1. a-InGaZnO4 at a low density of 5.24 g/cm³, O atom (neighbours Ga at 1.82 Å (which has 3 O), Zn at 2.01 Å (4 O), In at 2.06 Å (6 O); 2.92 Å from the defect) at an O vacancy (charge +1; the missing O was bonded to 1 Ga and 2 Zn; nearest metals Ga at 1.8 Å, Zn at 2.0 Å, Zn at 2.2 Å, Zn at 3.0 Å and Ga at 3.6 Å): LAK on r2SCAN geometries (remark: a learned potential made the glass; this form is never the stable one in HSE06) net s spin on the atom (in its PAW sphere) 0.007 electrons, net p spin on the atom (in its PAW sphere) 0.098 electrons